Simulation summary

Formula  Symmetry  System  Method  Debye characteristic temperature from elastic data [K]
YNi2In  #51  -  DFT-r2SCAN  322.6
ordered SnMo0.5W0.5O4  #44  superlattice, 1/1 stacking  CHGNet 0.3.0 (machine-learned potential)  367.0
ordered In0.5Ga0.5P  #156  superlattice, 1/1 stacking  MACE-MPA-0+D3(BJ) (machine-learned potential)  317.7
YZrNi2Al  #44  -  PET-OMat-S (machine-learned potential)  273.9
Ba2SbSnAs  P21/m  -  SevenNet-0 (machine-learned potential)  120.4
Cu4NiAg  #38  -  PET-OMat-S (machine-learned potential)  322.1
B2 Mo0.5W0.5  -  superlattice, 1/1 stacking  DFT (LDA)  415.0
ordered Ta1.5Nb1.5Zn  #155  superlattice, 1/1 stacking  SevenNet-0 (machine-learned potential)  225.8
ZrNbMo2Ge2  #31  -  PET-MAD-S 1.6 (machine-learned potential)  418.0
LaAg2AlPb  #107  superlattice, 1/1 stacking  PET-OMat-S (machine-learned potential)  200.4
CoNi3Se2S2  #35  superlattice, 1/1 stacking  DFT-PBEsol  273.1
ordered Hf3Sn0.5Ge0.5N  #38  superlattice, 1/1 stacking  PET-OMat-S (machine-learned potential)  305.4